compound, case, functional, remark, result
wurtzite GaN with Be on 4.17% of the cation sites and Ge on 4.17% of the cation sites, "stress-free, one quasi-random Ga44Be2Ge2N48 cell, single domain", r²SCAN+rVV10, this method missed its lab check, "piezoelectric constant d33 2.5 pm/V; piezoelectric constant d31 -1.3 pm/V; piezoelectric constant d15 -2.9 pm/V; piezoelectric constant d33,f of a clamped film (along c) 1.84 pm/V"
polar orthorhombic (Pca21) ZrO₂ with C on 3.12% of the anion sites and compensating vacancies on 3.12% of the O sites, "unstressed Zr₃₂C₂O₆₀ supercell, single-domain, long axis labelled 1, positive 3 along the polarization relative to the fluorite parent phase", LDA, not checked against measurements, "piezoelectric constant d33 -1.8 pm/V; piezoelectric constant d31 2.3 pm/V; piezoelectric constant d32 -2.9 pm/V; piezoelectric constant d15 1.2 pm/V; piezoelectric constant d24 15.5 pm/V; piezoelectric constant d33,f of a clamped film (along c) -2.10 pm/V"
"polar orthorhombic (Pca21) HfO2 with Y on 6.25% of the cation sites, Ce on 3.12% of the cation sites and compensating vacancies on 1.56% of the O sites", "stress-free, one quasi-random Hf29Y2CeO63 cell, single domain, axis 1 the long one and 3 along the polarization as counted from fluorite", GGA-PBEsol, not checked against measurements, "piezoelectric constant d33 -2.0 pm/V; piezoelectric constant d31 -1.8 pm/V; piezoelectric constant d32 -2.2 pm/V; piezoelectric constant d15 -1.8 pm/V; piezoelectric constant d24 7.9 pm/V; piezoelectric constant d33,f of a clamped film (along c) -3.36 pm/V"
"HfO₂:(Ca,Ta) in the polar Pca2₁ phase, on 3.12% and 6.25% of cation sites respectively", "at zero stress, single quasirandom Hf₂₉Ta₂CaO₆₄ supercell without domain walls, tensor axes: 1 long axis, 3 along P (P = 0 in fluorite)", r²SCAN+rVV10, not checked against measurements, "piezoelectric constant d33 -2.0 pm/V; piezoelectric constant d31 -2.8 pm/V; piezoelectric constant d32 -1.8 pm/V; piezoelectric constant d15 -2.3 pm/V; piezoelectric constant d24 6.9 pm/V; piezoelectric constant d33,f of a clamped film (along c) -3.46 pm/V"
charge-compensated La/Sc co-doped polar orthorhombic ZrO₂ (Pca2_1) with La on 6.25% and Sc on 6.25% of cation sites and vacancies on 3.12% of O sites, "at zero stress, single quasirandom Zr₂₈La₂Sc₂O₆₂ supercell without domain walls, tensor axes: 1 long axis, 3 along P (P = 0 in fluorite)", LDA, not checked against measurements; a more distorted form of the stress-free polar phase is lower, "piezoelectric constant d33 -3.6 pm/V; piezoelectric constant d31 2.2 pm/V; piezoelectric constant d32 -3.6 pm/V; piezoelectric constant d15 0.6 pm/V; piezoelectric constant d24 10.9 pm/V; piezoelectric constant d33,f of a clamped film (along c) -4.19 pm/V"
"GaN (wurtzite), Zn content 25% and Ge content 25% of cation sites", "zero stress, one Ga₂₄Zn₁₂Ge₁₂N₄₈ special quasirandom structure (SQS), single-domain", LDA, the same calculation in r2SCAN+rVV10 missed its lab check, "piezoelectric constant d33 2.6 pm/V; piezoelectric constant d31 -1.5 pm/V; piezoelectric constant d15 -3.4 pm/V; piezoelectric constant d33,f of a clamped film (along c) 1.88 pm/V"
Ce-doped wurtzite ZnO with Ce on 2.08% of cation sites and charge-compensating vacancies on 2.08% of cation sites, "zero stress, one Zn₄₆CeO₄₈ special quasirandom structure (SQS), single-domain", LDA, the same calculation in r2SCAN+rVV10 missed its lab check, "piezoelectric constant d33 11.6 pm/V; piezoelectric constant d31 -5.6 pm/V; piezoelectric constant d15 -11.2 pm/V; piezoelectric constant d33,f of a clamped film (along c) 6.19 pm/V"
polar orthorhombic (Pca21) Hf₀.₅Zr₀.₅O₂ with Y on 6.25% of the cation sites and H on 3.12% of the anion sites, "at zero stress, single quasirandom Hf₁₅Zr₁₅Y₂O₆₂H₂ supercell without domain walls, tensor axes: 1 long axis, 3 along P (P = 0 in fluorite)", GGA-PBEsol, not checked against measurements, "piezoelectric constant d33 -2.3 pm/V; piezoelectric constant d31 -1.9 pm/V; piezoelectric constant d32 -2.5 pm/V; piezoelectric constant d15 -2.3 pm/V; piezoelectric constant d24 8.2 pm/V; piezoelectric constant d33,f of a clamped film (along c) -3.74 pm/V"